Simulation summary

HSE06 run on Mg2PbSnSe4 [P2/m] finished: density = 5.870 g/cc, ⟨dNN⟩ = 2.837 Å, cell length a = 7.066 Å, b-axis length = 4.081 Å, c = 7.170 Å, conventional unit cell angle β = 109.2 deg
r2SCAN run on La2Cr3Si [P6_3/mmc] finished: density = 6.562 g/cc, cell length a = 5.419 Å, c = 9.192 Å, average distance from the La site to its 16 nearest neighbors = 3.295 Å
r2SCAN run on Ta4Co [Ibam] finished: density = 15.43 g/cc, ⟨dNN⟩ = 2.543 Å, cell length a = 5.909 Å, b-axis length = 11.71 Å, c = 4.870 Å, mean first-shell distance at the Ta site = 2.963 Å
r2SCAN+rVV10 run on NbSn2S6 [P-31m] finished: density = 4.276 g/cc, ⟨dNN⟩ = 2.508 Å, cell length a = 6.346 Å, c = 5.820 Å, average distance from the Nb site to its 6 nearest neighbors = 2.485 Å
HSE06+D3 run on C6H18Si2Po [C2/c] finished: density = 1.965 g/cc, ⟨dNN⟩ = 1.206 Å, cell length a = 9.588 Å, b-axis length = 11.10 Å, c = 11.64 Å, conventional unit cell angle β = 104.2 deg
r2SCAN+rVV10 run on PtSnMoTe6 [P3m1] finished: density = 7.762 g/cc, ⟨dNN⟩ = 2.794 Å, cell length a = 3.958 Å, c = 18.53 Å, average distance from the Te site to its 3 nearest neighbors = 2.796 Å
r2SCAN run on RbCoBiCl6 [P312], spins alternating (10-11) planes finished: density = 3.315 g/cc, ⟨dNN⟩ = 2.578 Å
PBEsol run on V4N [Pm-3m] finished: density = 6.158 g/cc, ⟨dNN⟩ = 2.104 Å, cell length a = 3.887 Å, mean first-shell distance at the V site = 2.480 Å
PBEsol run on NaO2Br [C2/c] finished: density = 3.621 g/cc, ⟨dNN⟩ = 1.909 Å, cell length a = 6.601 Å, b-axis length = 6.485 Å, c = 6.611 Å, conventional unit cell angle β = 119.0 deg
HSE06 run on NaLa2TlSe3S [C2/m], C2/m-type order, 42% pairs of dissimilar atoms finished: density = 5.303 g/cc, ⟨dNN⟩ = 3.001 Å, cell length a = 15.10 Å, b-axis length = 8.740 Å, c = 8.996 Å, conventional unit cell angle β = 125.2 deg
r2SCAN run on SrP6 [Pm-3m] finished: density = 2.304 g/cc, ⟨dNN⟩ = 2.316 Å, cell length a = 5.820 Å, average distance from the P site to its 5 nearest neighbors = 2.562 Å
PBEsol run on TaSb [P2_13] finished: density = 12.91 g/cc, ⟨dNN⟩ = 2.750 Å, cell length a = 5.381 Å, average distance from the Ta site to its 13 nearest neighbors = 3.078 Å